{"compound": "monoclinic Br1 Cd1 S2 Sb1", "space_group": "C2/m, No. 12", "system": "substitutional Se on the Br site (Se(Br)), 16.7% Se", "method": "DFT (r2SCAN)", "lattice parameter along the a axis [Å]": 13.03, "cell parameter along the b axis [Å]": 3.921, "c-axis lattice parameter [Å]": 9.892, "average distance from the dopant site to its 2 nearest neighbors [Å]": 2.652, "change in average atomic volume [%]": -0.025}